First-principles data

We ran r2SCAN meta-GGA on a Li-on-Zn substitution in tetragonal TiZnIn<sub>2</sub> (space group P4/mmm) (on 1 of 8 sublattice sites) and found that its substitutional energy is -0.59 eV.

We ran r²SCAN+D3(BJ)+SOC on an Ag-on-Zn substitution in wurtzite-stannite Cu<sub>2</sub>ZnSnS<sub>4</sub> (on 1 of 4 sublattice sites) (remark: doubtful: it includes the strain energy of another functional's geometry) and found that its substitutional energy is 1.67 eV.

We ran PET-OMAD-S (machine-learned potential) on hexagonal Zr<sub>2</sub>V<sub>3</sub>Ir (space group P6<sub>3</sub>/mmc) (remark: without LO-TO splitting) and found that its highest Γ-point phonon frequency is 315 1/cm.

We ran PET-OMAD-S (machine-learned potential) on the tetragonal WTiO<sub>4</sub> (110) surface (space group I4<sub>1</sub>md) (9.5 Å thick film) and found that its E<sub>surf</sub> is 1.07 J/m^2.

When the (001) facet of TlCO₂H (space group Pnna, #52) (11.7-Å-thick slab) is calculated with WC, the calculated min. direct gap is 3.147 eV.

When a neutral interstitial Ar atom in monoclinic LiH<sub>3</sub>NI (space group P2<sub>1</sub>) (48 atoms per supercell, pure elements as reference) is calculated with rVV10, the E<sub>form</sub> is 0.78 eV.

When CsFeGaF6 (space group P312) is calculated with HSE06 hybrid DFT, the calculated energy band gap is 3.56 eV.

We ran DFT-LDA on a neutral Hf interstitial in ScHfCu (space group I4mm) (27-atom cell, from the pure elements) (remark: doubtful: it includes the strain energy of another functional's geometry) and found that its E<sub>form</sub> is 1.49 eV.

When the orthorhombic YScPd (001) surface (space group Pnma) (4.2 Å thick film) is calculated with GGA-PBEsol, the E<sub>vac</sub> − E<sub>F</sub> is 2.61 eV.

When the rhombohedral BaPdInGa (11-20) surface (space group R3m) (4.5 Å thick film) is calculated with r2SCAN meta-GGA (remark: doubtful: the gap is so narrow that the bands may be crossed or inverted), the calculated min. direct gap is 0.184 eV.

We ran GGA-PBEsol on a B-on-N substitution in δ-WN (on 1 of 18 sublattice sites) and found that its average DOS within approximately ±0.4 eV of the Fermi level is 0.468 states/eV per atom.

We ran HSE12s on Tl3FeCl5 (space group Fmmm) (remark: doubtful) and found that its calculated maximum bandgap in the neighbourhood of the Fermi energy is 3.871 eV.

When InAu2Sb (space group P4/mmm) is calculated with PBEsol+D3(BJ) (remark: doubtful: it includes the strain energy of another functional's geometry), the E<sub>f</sub> is -0.04 eV/atom.

When the orthorhombic AgInBi (001) surface (space group Immm) (11.7 Å thick film) is calculated with PET-OMAD-S (machine-learned potential), the E<sub>surf</sub> is 0.73 J/m^2.

We ran v2-sregTM on Ti2Nb2CN3 (space group C2/m) and found that its average DOS within approximately ±0.4 eV of the Fermi level is 0.347 states/eV per atom.

When orthorhombic InB<sub>4</sub>P<sub>5</sub> (space group Imm2) is calculated with GGA-PBEsol (remark: doubtful: it relaxed to a cell whose proportions differ from the given one's by over 8%), the average DOS within approximately ±0.4 eV of the Fermi level is 0.112 states/eV per atom.

When the (112̄0) facet of RbNiInCl₆ (space group P312, #149) (9.5-Å-thick slab) is calculated with SOGGA, the magnetization M is 0.22 μ_B/atom.

When a neutral S vacancy (next to 2 Re) in Re3SnS4Te4 (space group R3m) (24-atom cell) is calculated with AM05, the average DOS within approximately ±0.4 eV of the Fermi level is 0.433 states/eV per atom.

When monoclinic Y<sub>2</sub>HoCs<sub>3</sub>Se<sub>6</sub> (space group C2/m) is calculated with HSE06 hybrid DFT, the magnetization M is 0.33 μ_B/atom.

We ran mBEEF on a neutral Se-on-Pt antisite defect in a sheet of MnPt<sub>2</sub>Se<sub>6</sub> (cell size N<sub>atoms</sub> = 27) and found that its ionization potential (IP) is 5.84 eV.

We ran GGA-PBEsol on the tetragonal Hf<sub>5</sub>RhSb<sub>2</sub> (101) surface (space group I4/mcm) (9.8 Å thick film) and found that its average DOS within approximately ±0.2 eV of the Fermi level is 1.007 states/eV per atom.

When a neutral S-on-Se antisite defect (site 3 of 3) in hexagonal ordered NbS<sub>0.5</sub>Se<sub>1.5</sub> (space group P-6m2) (36 atoms per supercell, pure elements as reference) is calculated with r2SCAN meta-GGA (remark: doubtful: it includes the strain energy of another functional's geometry), the E<sub>form</sub> is -0.42 eV.

We ran GGA-PBEsol on the (11-20) surface of InAlPSb (space group R3m) (10.5 Å film) and found that its ionization potential (IP) is 4.75 eV.

We ran TASK on monoclinic Sr<sub>5</sub>N<sub>2</sub>S<sub>2</sub> (space group C2/m) and found that its electron band mass is 0.43 m_e.

When the (11-20) surface of CsLiHgF6 (space group P312) (8.2 Å film) is calculated with GGA-PBEsol (remark: doubtful: the cells may differ in a second way, such as a distortion that only some of them made, so their differences needn't come from the stated change), the E<sub>surf</sub> is 0.13 J/m^2.

When trigonal ordered W<sub>0.75</sub>Mo<sub>0.25</sub>S<sub>1.5</sub>Te<sub>0.5</sub> (space group P3m1) is calculated with r²SCAN+D3(BJ), the cell length a is 3.252 Å and the c is 25.68 Å.

In experiments on YTiO3 (Pnma), the band gap is 1.0 eV (perovskite, Mott insulator). When perovskite YTiO<sub>3</sub> (space group Pnma) is calculated with r²SCAN+D3(BJ)-ATM, the calculated maximum bandgap in the neighbourhood of the Fermi energy is 3.164 eV and the calculated E<sub>LUMO</sub> − E<sub>HOMO</sub> is 0.151 eV.

We ran optPBE-vdW on monoclinic Au<sub>2</sub>HgSiSTe<sub>3</sub> (space group Cm) (remark: doubtful) and found that its electron band mass is 0.23 m_e.

When a neutral missing N atom in tetragonal Sr<sub>2</sub>NiAuN (space group P4/mmm) (30 atoms per supercell, pure elements as reference) is calculated with r²SCAN+SOC, the E<sub>form</sub> is 3.06 eV.

When the rhombohedral RhPt<sub>3</sub>Pd<sub>3</sub> (10-11) surface (space group R-3) (11.4 Å thick film) is calculated with HSE06 hybrid DFT (remark: doubtful: it includes the strain energy of another functional's geometry), the E<sub>surf</sub> is 2.12 J/m^2.

We ran r2SCAN meta-GGA on Pt substituting for Mo (10-fold site) in MoAl4 (space group Cm) (1 in 6) and found that its substitutional energy is -0.91 eV.

When an In-on-Si substitution in tetragonal ThSiSe (space group I4/mmm) (on 1 of 10 sublattice sites) is calculated with r2SCAN meta-GGA (remark: doubtful), the substitutional energy is 0.42 eV.